r2SCAN+rVV10 predicts that beta-TcCl3 (600 K) has a κL ∥ a (within one 100 nm grain) of 3.5 W m-1 K-1, a κL along b in a single 100 nm grain of 4.1 W m-1 K-1 and a lattice contribution to the thermal conductivity along c within one grain of size 100 nm of 0.76 W m-1 K-1.

r²SCAN predicts that Pb2NdAl3O8 (Pn-3m) has a low-frequency dielectric constant of 13.8.

r²SCAN predicts that SrIn2 (P6_3/mmc) has an electron–phonon coupling constant λ of 0.09, a percentage of the electron-phonon coupling constant λ from the three lowest branches of 24 %, a Tc of 0.00 K, a superconducting Tc from anisotropic theory of 0.00 K, a phonon-enhanced Sommerfeld coefficient of 0.74 mJ/(K² mol of formula units) and an electronic density of states N(EF) for both spin directions of 0.10 per eV per atom.

r²SCAN gives ferroelectric orthorhombic HfO2 (remark: signs depend on the cell's orientation) a lattice contribution to the linear electro-optic coefficient r13 of 5.72 pm/V, a lattice contribution to the linear electro-optic coefficient r33 of -4.99 pm/V, a lattice contribution to the linear electro-optic coefficient r23 of 1.84 pm/V, a lattice contribution to the linear electro-optic coefficient r51 of 1.05 pm/V and a lattice contribution to the linear electro-optic coefficient r42 of 0.71 pm/V.

r2SCAN+U and HSE06 gives NiV2O6 (C2/m) an electronic contribution to the dielectric constant of 5.00, an ionic dielectric constant of 7.83, a refractive index of 2.24, a refractive index anisotropy (Δn) of 0.217, a sub-gap reflectivity R of 0.146 and an optical polarizability of 13.6 Å³ per formula unit.

r2SCAN+rVV10 predicts that CuHg2AlSe4 (I-4) (remark: may be too low, without LO-TO splitting) has an ω_max of 367 1/cm.

r²SCAN gives orthorhombic Cu2GeSe3 (300 K) a lattice thermal conductivity (kL) of 5.6 W m-1 K-1, a lattice thermal conductivity κl in the absence of isotopic disorder of 5.7 W m-1 K-1, a κL at 100 nm grain size of 2.8 W m-1 K-1, a lattice thermal diffusivity of 3.1 mm²/s, an isochoric heat capacity per unit volume of 1.83 MJ/(m³ K) and an anharmonic phonon linewidth as a percentage of phonon frequency (weighted by heat capacity) of 2.7. When it is measured, the thermal conductivity is 2.4 W/(m K) (polycrystal, 298 K).

r²SCAN gives Na6Be8O11 (P-1) a largest ωLO among the polar modes of 1161 1/cm.

r²SCAN gives Hf3O3N2 (Cm) (remark: signs depend on the cell's orientation) a piezoelectric charge coefficient d31 of 0.4 pC/N, a piezoelectric charge coefficient d32 of -0.1 pC/N, a piezoelectric charge coefficient d33 of -1.0 pC/N and a piezoelectric charge coefficient d35 of -0.7 pC/N.

r²SCAN predicts that La3Si2O8Cl (C2/c) has a 1D u_rms(La) at 0 K of 0.034 Å, a 1D u_rms(Si) at 0 K of 0.041 Å, a 1D u_rms(O) at 0 K of 0.058 Å and a 1D u_rms(Cl) at 0 K of 0.072 Å.

r²SCAN predicts that Ru4Al3B2 (P4/mmm) has an a-axis plasma energy of 2.9 eV and a ħω_p,c of 4.2 eV.

r²SCAN gives Pd(SeO3)2 (P21/c) (at 300 K) a lattice thermal conductivity (kL) of 12 W m-1 K-1, a lattice thermal conductivity κl in the absence of isotopic disorder of 12 W m-1 K-1, a κL at 100 nm grain size of 6.7 W m-1 K-1, a lattice thermal diffusivity of 5.8 mm²/s, an isochoric heat capacity per unit volume of 2.10 MJ/(m³ K) and an anharmonic phonon linewidth as a percentage of phonon frequency (weighted by heat capacity) of 1.1.

r2SCAN+rVV10 gives Mn3AlTe6 (Pm) (at 300 K) a median velocity of phonons carrying heat along the worst-conducting direction of 1.0 km s⁻¹ and a median τph (heat carriers, lowest-κ direction) of 23 ps.

r²SCAN predicts that ordered Mg0.25Cd0.75Te (P-43m) has a fixed-lattice el-ph contribution to dE_g/dT at 300 K of -0.41 meV/K, a band gap ZPR at fixed lattice parameters of -48 meV and an explicit electron-phonon contribution to the Eg shift at 300 K (zero-point plus thermal) of -147 meV.

r²SCAN predicts that CsZr2(PO4)3 (R-3c) (600 K) has a phonon frequency below which 50% of the heat is carried for a grain size of 100 nm of 93 1/cm and a phonon frequency below which 90% of the heat is carried for a grain size of 100 nm of 328 1/cm.

r2SCAN+U and HSE06 predicts that Sr2InWO6 (P2_1/c) has a low-frequency dielectric constant of 19.7.